monoclinic WHf3S4Se4 (Cm), Cm order with 33% unlike pairs / r2SCAN meta-GGA / atomic volume: 23.1 Å³/atom
rhombohedral Ga2Al2As3Sb (R3m), on the lattice of Ga2Al2P3Sb / r2SCAN meta-GGA / mean nearest-neighbour distance: 2.414 Å / average distance from the As site to its 4 nearest neighbors: 2.414 Å